First-principles data

## Sc4Mn4PbSi3 (I4mm, No. 107)
PBEsol+DMFT results
largest paramagnetic-state d-shell local moment at long times: 3.190 μB
max. d-shell μ_inst: 3.431 μB

## Ag4Te11SI4 (P1, No. 1), near configuration
AM05 results
remark: doubtful: it includes the strain energy of another functional's geometry
pair interaction energy E_int (negative values indicate attraction): -0.166 eV